First-principles data

- Cs2NpV3F12 (R-3m): r2SCAN+U calculated electronic band gap E_g with SOC included 0.00 eV